r2SCAN+rVV10 predicts that tetragonal-phase (P4mm) PbZr0.5Ti0.5O3(001) with SrO-terminated SrMoO3(001) top and bottom contacts shorted together (17 cation planes thick, ending in (Zr,Ti)O2, ordered alloy, cubic perovskite SrMoO3 strained to fit the film, abrupt single-domain model, at the interface that the polarization points toward) (remark: not checked against measurements) has a distance from the film's outermost cations to the electrode's first plane of 2.05 Å, a buckling of the electrode's first plane of 0.31 Å, a Bader charge of the nearer half of the electrode of -0.25 e/nm², a mean Bader charge of the film's outermost O of -1.33 e and a greatest height of the film's O beyond its outermost cations of -0.17 Å.

r2SCAN+rVV10 predicts that (0001)-oriented wurtzite Al0.75Y0.25N between short-circuited silicon-terminated CoSi2(111) electrodes (8 cation planes thick, ordered alloy with zigzag chains of the rarer cation, fluorite-type CoSi2 strained to fit the film, abrupt single-domain model, at the interface that the polarization points away from) (remark: not checked against measurements; an electrode reconstructed) has a distance from the film's outermost cations to the electrode's first plane of 2.35 Å, a buckling of the electrode's first plane of 0.06 Å, a Bader charge of the nearer half of the electrode of 5.02 e/nm², a mean Bader charge of the film's outermost N of -2.23 e and a greatest height of the film's N beyond its outermost cations of 0.71 Å.

r2SCAN+rVV10 gives a shorted capacitor of polar (Pca21) Hf0.5Zr0.5O2 (001) between Ta-ended TaN(111) electrodes (4 cation planes thick, ordered alloy, rock-salt TaN strained to fit the film, abrupt single-domain model, polarization counted from cubic fluorite, at the interface that the polarization points away from) (remark: not checked against measurements; an electrode reconstructed) a distance from the film's outermost cations to the electrode's first plane of 2.87 Å, a buckling of the electrode's first plane of 0.15 Å, a Bader charge of the nearer half of the electrode of 5.11 e/nm², a mean Bader charge of the film's outermost O of -1.35 e and a greatest height of the film's O beyond its outermost cations of 1.68 Å.

r2SCAN+rVV10 gives a short-circuited Pt(001)/PbTiO3(001)/Pt(001) capacitor with a tetragonal P4mm film (17 cation planes thick, ending in TiO2, at -1% biaxial strain, fcc Pt strained to fit the film, abrupt single-domain model, at the interface that the polarization points toward) (remark: not checked against measurements) a distance from the film's outermost cations to the electrode's first plane of 2.11 Å, a buckling of the electrode's first plane of 0.00 Å, a Bader charge of the nearer half of the electrode of -2.48 e/nm², a mean Bader charge of the film's outermost O of -1.19 e and a greatest height of the film's O beyond its outermost cations of -0.49 Å.

r2SCAN+rVV10 predicts that a short-circuited Pt(111)/wurtzite Al0.67Sc0.33N(0001)/Pt(111) capacitor (8 cation planes thick, ordered alloy with zigzag chains of the rarer cation, at +1% biaxial strain, fcc Pt strained to fit the film, abrupt single-domain model, at the interface that the polarization points away from) (remark: not checked against measurements) has a distance from the film's outermost cations to the electrode's first plane of 2.55 Å, a buckling of the electrode's first plane of 0.41 Å, a Bader charge of the nearer half of the electrode of 0.49 e/nm², a mean Bader charge of the film's outermost N of -1.83 e and a greatest height of the film's N beyond its outermost cations of 0.48 Å.

r2SCAN+rVV10 predicts that a polar Pca2_1 Hf0.5Zr0.5O2(001) slab between the (110) faces of two molybdenum electrodes shorted together (8 cation planes thick, ordered alloy, bcc Mo strained to fit the film, abrupt single-domain model, polarization counted from cubic fluorite, with 1 O removed for each outermost cation at its top interface, polarized toward the top interface, at the interface that the polarization points away from) (remark: not checked against measurements) has a distance from the film's outermost cations to the electrode's first plane of 2.75 Å, a buckling of the electrode's first plane of 0.29 Å, a Bader charge of the nearer half of the electrode of 2.86 e/nm², a mean Bader charge of the film's outermost O of -1.25 e and a greatest height of the film's O beyond its outermost cations of 1.44 Å.

r2SCAN+rVV10 predicts that a (001)-oriented ferroelectric BaTiO3 film (P4mm) sandwiched between short-circuited nickel-terminated NiAl(001) electrodes (16 cation planes thick, ending in TiO2 below and BaO above, CsCl-type NiAl strained to fit the film, abrupt single-domain model, polarized toward the top interface, at the interface that the polarization points away from) (remark: not checked against measurements) has a distance from the film's outermost cations to the electrode's first plane of 2.01 Å, a buckling of the electrode's first plane of 0.00 Å, a Bader charge of the nearer half of the electrode of 1.89 e/nm², a mean Bader charge of the film's outermost O of -1.22 e and a greatest height of the film's O beyond its outermost cations of 0.12 Å.

r2SCAN+rVV10 gives a polar Pca2_1 Hf0.5Zr0.5O2(001) slab between the (110) faces of two tungsten electrodes shorted together (8 cation planes thick, ordered alloy, bcc W strained to fit the film, abrupt single-domain model, polarization counted from cubic fluorite, with 1/2 F added for each outermost cation at its top interface, polarized away from the top interface, at the interface that the polarization points toward) (remark: not checked against measurements) a distance from the film's outermost cations to the electrode's first plane of 2.54 Å, a buckling of the electrode's first plane of 0.34 Å, a Bader charge of the nearer half of the electrode of -0.06 e/nm², a mean Bader charge of the film's outermost O of -1.26 e and a greatest height of the film's O beyond its outermost cations of 0.88 Å.

r2SCAN+rVV10 gives a ferroelectric Pca2_1 Hf0.5Zr0.5O2(001) film sandwiched between Hf-terminated HfN(111) electrodes under short-circuit conditions (8 cation planes thick, ordered alloy, rock-salt HfN strained to fit the film, abrupt single-domain model, polarization counted from cubic fluorite, at the interface that the polarization points away from) (remark: not checked against measurements; the electrode is strained by up to 5.3%; the film became distorted at an interface) a distance from the film's outermost cations to the electrode's first plane of 2.89 Å, a buckling of the electrode's first plane of 0.19 Å, a Bader charge of the nearer half of the electrode of 5.57 e/nm², a mean Bader charge of the film's outermost O of -1.39 e and a greatest height of the film's O beyond its outermost cations of 1.61 Å.

r2SCAN+rVV10 gives a shorted capacitor of tetragonal (P4mm) BaTiO3 (001) between Pt(001) electrodes (17 cation planes thick, ending in TiO2, at -1% biaxial strain, fcc Pt strained to fit the film, abrupt single-domain model, at the interface that the polarization points away from) (remark: not checked against measurements) a distance from the film's outermost cations to the electrode's first plane of 2.16 Å, a buckling of the electrode's first plane of 0.00 Å, a Bader charge of the nearer half of the electrode of 0.45 e/nm², a mean Bader charge of the film's outermost O of -1.14 e and a greatest height of the film's O beyond its outermost cations of 0.05 Å.

r2SCAN+rVV10 gives tetragonal-phase (P4mm) PbTiO3(001) with SrO-terminated SrIrO3(001) top and bottom contacts shorted together (17 cation planes thick, ending in TiO2, cubic perovskite SrIrO3 strained to fit the film, abrupt single-domain model, at the interface that the polarization points toward) (remark: not checked against measurements) a distance from the film's outermost cations to the electrode's first plane of 1.91 Å, a buckling of the electrode's first plane of 0.20 Å, a Bader charge of the nearer half of the electrode of 0.43 e/nm², a mean Bader charge of the film's outermost O of -1.29 e and a greatest height of the film's O beyond its outermost cations of -0.17 Å.

r2SCAN+rVV10 gives a shorted capacitor of tetragonal (P4mm) BaTiO3 (001) between RuO2-ended SrRuO3(001) electrodes (9 cation planes thick, ending in BaO, cubic perovskite SrRuO3 strained to fit the film, abrupt single-domain model, polarity named as it started, at the interface that the polarization points away from) (remark: not checked against measurements; the film lost most of its polarization as it relaxed) a distance from the film's outermost cations to the electrode's first plane of 2.02 Å, a buckling of the electrode's first plane of 0.07 Å, a Bader charge of the nearer half of the electrode of -1.38 e/nm², a mean Bader charge of the film's outermost O of -1.19 e and a greatest height of the film's O beyond its outermost cations of -0.03 Å.

r2SCAN+rVV10 predicts that a shorted capacitor of wurtzite GaN (0001) between Rh(111) electrodes (8 cation planes thick, fcc Rh strained to fit the film, abrupt single-domain model, at the interface that the polarization points toward) (remark: not checked against measurements) has a distance from the film's outermost cations to the electrode's first plane of 2.30 Å, a buckling of the electrode's first plane of 0.10 Å, a Bader charge of the nearer half of the electrode of -2.29 e/nm², a mean Bader charge of the film's outermost N of -1.56 e and a greatest height of the film's N beyond its outermost cations of -0.69 Å.

r2SCAN+rVV10 predicts that a capacitor stack at 0 V (film: wurtzite Al0.75Sc0.25N (0001), both electrodes: Zr (0001)) (8 cation planes thick, ordered alloy with zigzag chains of the rarer cation, hcp Zr strained to fit the film, single domain, at the interface that the polarization points away from) (remark: not checked against measurements; an interface reacted) has a distance from the film's outermost cations to the electrode's first plane of 2.27 Å, a buckling of the electrode's first plane of 0.08 Å, a Bader charge of the nearer half of the electrode of 16.81 e/nm², a mean Bader charge of the film's outermost N of -2.10 e and a greatest height of the film's N beyond its outermost cations of 3.58 Å.

r2SCAN+rVV10 predicts that a polar Pca2_1 Hf0.5Zr0.5O2(001) slab between the (110) faces of two copper electrodes shorted together (8 cation planes thick, ordered alloy, fcc Cu strained to fit the film, abrupt single-domain model, polarization counted from cubic fluorite, at the interface that the polarization points toward) (remark: not checked against measurements; the film reconstructed here) has a distance from the film's outermost cations to the electrode's first plane of 2.36 Å, a buckling of the electrode's first plane of 0.10 Å, a Bader charge of the nearer half of the electrode of -1.47 e/nm², a mean Bader charge of the film's outermost O of -1.27 e and a greatest height of the film's O beyond its outermost cations of 0.43 Å.

r2SCAN+rVV10 predicts that a (001)-oriented ferroelectric KNbO3 film (P4mm) sandwiched between short-circuited cobalt-terminated CoAl(001) electrodes (17 cation planes thick, ending in NbO2, CsCl-type CoAl strained to fit the film, abrupt single-domain model, at the interface that the polarization points away from) (remark: not checked against measurements) has a distance from the film's outermost cations to the electrode's first plane of 1.92 Å, a buckling of the electrode's first plane of 0.00 Å, a Bader charge of the nearer half of the electrode of 0.74 e/nm², a mean Bader charge of the film's outermost O of -1.19 e and a greatest height of the film's O beyond its outermost cations of 0.03 Å.

r2SCAN+rVV10 predicts that a shorted capacitor of polar (Pca21) Hf0.5Zr0.5O2 (001) between TiN(110) electrodes (8 cation planes thick, ordered alloy, rock-salt TiN strained to fit the film, abrupt single-domain model, polarization counted from cubic fluorite, at the interface that the polarization points toward) (remark: not checked against measurements; the film reconstructed here) has a distance from the film's outermost cations to the electrode's first plane of 2.07 Å, a buckling of the electrode's first plane of 0.42 Å, a Bader charge of the nearer half of the electrode of 0.36 e/nm², a mean Bader charge of the film's outermost O of -1.35 e and a greatest height of the film's O beyond its outermost cations of 0.85 Å.

r2SCAN+rVV10 predicts that a ferroelectric Pca2_1 ZrO2(001) film sandwiched between O-terminated RuO2(100) electrodes under short-circuit conditions (8 cation planes thick, rutile RuO2 strained to fit the film, abrupt single-domain model, polarization counted from cubic fluorite, polarity named as it started, at the interface that the polarization points away from) (remark: not checked against measurements; the film's middle turned into the tetragonal phase; an electrode reconstructed; the film reconstructed here) has a distance from the film's outermost cations to the electrode's first plane of 1.68 Å, a buckling of the electrode's first plane of 0.37 Å, a Bader charge of the nearer half of the electrode of -1.24 e/nm², a mean Bader charge of the film's outermost O of -1.13 e and a greatest height of the film's O beyond its outermost cations of 1.12 Å.

r2SCAN+rVV10 gives a (001)-oriented ferroelectric BaTiO3 film (P4mm) sandwiched between short-circuited cobalt-terminated CoAl(001) electrodes (17 cation planes thick, ending in TiO2, CsCl-type CoAl strained to fit the film, abrupt single-domain model, at the interface that the polarization points toward) (remark: not checked against measurements) a distance from the film's outermost cations to the electrode's first plane of 1.78 Å, a buckling of the electrode's first plane of 0.00 Å, a Bader charge of the nearer half of the electrode of 0.88 e/nm², a mean Bader charge of the film's outermost O of -1.22 e and a greatest height of the film's O beyond its outermost cations of -0.10 Å.

r2SCAN+rVV10 predicts that the V(111)/Pca2_1-Hf0.5Zr0.5O2(111)/V(111) junction in short circuit (6 cation planes thick, ordered alloy, bcc V strained to fit the film, abrupt single-domain model, polarization counted from cubic fluorite, at the interface that the polarization points away from) (remark: not checked against measurements; an electrode reconstructed) has a distance from the film's outermost cations to the electrode's first plane of 2.39 Å, a buckling of the electrode's first plane of 0.30 Å, a Bader charge of the nearer half of the electrode of 3.19 e/nm², a mean Bader charge of the film's outermost O of -1.35 e and a greatest height of the film's O beyond its outermost cations of 1.30 Å.

r2SCAN+rVV10 gives a short-circuited V(001)/BaTiO3(001)/V(001) capacitor with a tetragonal P4mm film (17 cation planes thick, ending in BaO, bcc V strained to fit the film, abrupt single-domain model, polarity named as it started, at the interface that the polarization points away from) (remark: not checked against measurements; the electrode is strained by up to 5.9%; the film lost most of its polarization as it relaxed) a distance from the film's outermost cations to the electrode's first plane of 2.59 Å, a buckling of the electrode's first plane of 0.56 Å, a Bader charge of the nearer half of the electrode of 2.21 e/nm², a mean Bader charge of the film's outermost O of -1.30 e and a greatest height of the film's O beyond its outermost cations of 0.51 Å.

r2SCAN+rVV10 gives a ferroelectric Pca2_1 ZrO2(001) film sandwiched between Ti-terminated TiN(111) electrodes under short-circuit conditions (4 cation planes thick, rock-salt TiN strained to fit the film, abrupt single-domain model, polarization counted from cubic fluorite, polarity named as it started, at the interface that the polarization points away from) (remark: not checked against measurements; the film distorted out of its phase; the film reconstructed here) a distance from the film's outermost cations to the electrode's first plane of 2.72 Å, a buckling of the electrode's first plane of 0.19 Å, a Bader charge of the nearer half of the electrode of 5.74 e/nm², a mean Bader charge of the film's outermost O of -1.42 e and a greatest height of the film's O beyond its outermost cations of 1.60 Å.

r2SCAN+rVV10 gives a shorted capacitor of polar (Pca21) Hf0.5Zr0.5O2 (111) between Ru(0001) electrodes (6 cation planes thick, ordered alloy, hcp Ru strained to fit the film, abrupt single-domain model, polarization counted from cubic fluorite, with 1/4 O added for each outermost cation at its top interface, polarized away from the top interface, at the interface that the polarization points away from) (remark: not checked against measurements) a distance from the film's outermost cations to the electrode's first plane of 3.03 Å, a buckling of the electrode's first plane of 0.20 Å, a Bader charge of the nearer half of the electrode of 3.20 e/nm², a mean Bader charge of the film's outermost O of -1.19 e and a greatest height of the film's O beyond its outermost cations of 1.96 Å.

r2SCAN+rVV10 predicts that a short-circuited Cu(001)/wurtzite AlN(0001)/Cu(001) capacitor (8 cation planes thick, fcc Cu strained to fit the film, abrupt single-domain model, at the interface that the polarization points away from) (remark: not checked against measurements; the electrode is strained by up to 6.4%) has a distance from the film's outermost cations to the electrode's first plane of 2.42 Å, a buckling of the electrode's first plane of 0.05 Å, a Bader charge of the nearer half of the electrode of 3.28 e/nm², a mean Bader charge of the film's outermost N of -2.14 e and a greatest height of the film's N beyond its outermost cations of 0.63 Å.

r2SCAN+rVV10 predicts that a capacitor stack at 0 V (film: wurtzite Al0.67Sc0.33N (0001), both electrodes: Hf (0001)) (8 cation planes thick, ordered alloy with zigzag chains of the rarer cation, hcp Hf strained to fit the film, single domain, at the interface that the polarization points away from) (remark: not checked against measurements; an interface reacted) has a distance from the film's outermost cations to the electrode's first plane of 2.25 Å, a buckling of the electrode's first plane of 0.12 Å, a Bader charge of the nearer half of the electrode of 12.91 e/nm², a mean Bader charge of the film's outermost N of -2.13 e and a greatest height of the film's N beyond its outermost cations of 3.49 Å.

r2SCAN+rVV10 predicts that a ferroelectric Pca2_1 Hf0.5Zr0.5O2(001) film sandwiched between Mo-terminated MoN(0001) electrodes under short-circuit conditions (8 cation planes thick, ordered alloy, NiAs-type MoN strained to fit the film, abrupt single-domain model, polarization counted from cubic fluorite, at the interface that the polarization points away from) (remark: not checked against measurements; the electrode is strained by up to 8.1%) has a distance from the film's outermost cations to the electrode's first plane of 2.91 Å, a buckling of the electrode's first plane of 0.05 Å, a Bader charge of the nearer half of the electrode of 3.35 e/nm², a mean Bader charge of the film's outermost O of -1.26 e and a greatest height of the film's O beyond its outermost cations of 1.36 Å.

r2SCAN+rVV10 gives a shorted capacitor of wurtzite Al0.67Sc0.33N (0001) between Al(111) electrodes (8 cation planes thick, ordered alloy with zigzag chains of the rarer cation, fcc Al strained to fit the film, abrupt single-domain model, with 2/3 N added for each outermost cation at its top interface, polarized toward the top interface, at the interface that the polarization points away from) (remark: not checked against measurements; an electrode reconstructed) a distance from the film's outermost cations to the electrode's first plane of 2.58 Å, a buckling of the electrode's first plane of 0.84 Å, a Bader charge of the nearer half of the electrode of 5.72 e/nm², a mean Bader charge of the film's outermost N of -2.28 e and a greatest height of the film's N beyond its outermost cations of 0.58 Å.

r2SCAN+rVV10 predicts that a short-circuited Fe(001)/BaTiO3(001)/Fe(001) capacitor with a tetragonal P4mm film (17 cation planes thick, ending in BaO, bcc Fe strained to fit the film, abrupt single-domain model, at the interface that the polarization points toward) (remark: not checked against measurements) has a distance from the film's outermost cations to the electrode's first plane of 2.47 Å, a buckling of the electrode's first plane of 0.52 Å, a Bader charge of the nearer half of the electrode of 0.93 e/nm², a mean magnetic moment in the electrode's first plane of 2.96 μB, a mean Bader charge of the film's outermost O of -1.33 e and a greatest height of the film's O beyond its outermost cations of 0.20 Å.

r2SCAN+rVV10 predicts that a polar Pca2_1 ZrO2(001) slab between the (110) faces of two vanadium electrodes shorted together (8 cation planes thick, bcc V strained to fit the film, abrupt single-domain model, polarization counted from cubic fluorite, at the interface that the polarization points toward) (remark: not checked against measurements; the film reconstructed here) has a distance from the film's outermost cations to the electrode's first plane of 2.48 Å, a buckling of the electrode's first plane of 0.35 Å, a Bader charge of the nearer half of the electrode of 3.74 e/nm², a mean Bader charge of the film's outermost O of -1.36 e and a greatest height of the film's O beyond its outermost cations of 1.17 Å.

r2SCAN+rVV10 gives a shorted capacitor of polar (Pca21) Hf0.5Zr0.5O2 (001) between C-ended TaC(111) electrodes (8 cation planes thick, ordered alloy, rock-salt TaC strained to fit the film, single domain, polarization counted from cubic fluorite, at the interface that the polarization points toward) (remark: not checked against measurements; an electrode reconstructed; an interface reacted; the film reconstructed here) a distance from the film's outermost cations to the electrode's first plane of 1.61 Å, a buckling of the electrode's first plane of 0.86 Å, a Bader charge of the nearer half of the electrode of -1.85 e/nm², a mean Bader charge of the film's outermost O of -1.27 e and a greatest height of the film's O beyond its outermost cations of 2.09 Å.

r2SCAN+rVV10 predicts that a (001)-oriented ferroelectric BaTiO3 film (P4mm) sandwiched between short-circuited iridium-terminated IrAl(001) electrodes (16 cation planes thick, ending in TiO2 below and BaO above, CsCl-type IrAl strained to fit the film, abrupt single-domain model, polarized away from the top interface, at the interface that the polarization points toward) (remark: not checked against measurements; the electrode is strained by up to 6.2%) has a distance from the film's outermost cations to the electrode's first plane of 1.94 Å, a buckling of the electrode's first plane of 0.01 Å, a Bader charge of the nearer half of the electrode of 0.53 e/nm², a mean Bader charge of the film's outermost O of -1.17 e and a greatest height of the film's O beyond its outermost cations of -0.13 Å.

r2SCAN+rVV10 gives a polar Pca2_1 ZrO2(001) slab between the (110) faces of two tungsten electrodes shorted together (4 cation planes thick, bcc W strained to fit the film, abrupt single-domain model, polarization counted from cubic fluorite, at the interface that the polarization points away from) (remark: not checked against measurements) a distance from the film's outermost cations to the electrode's first plane of 2.80 Å, a buckling of the electrode's first plane of 0.24 Å, a Bader charge of the nearer half of the electrode of 3.15 e/nm², a mean Bader charge of the film's outermost O of -1.25 e and a greatest height of the film's O beyond its outermost cations of 1.40 Å.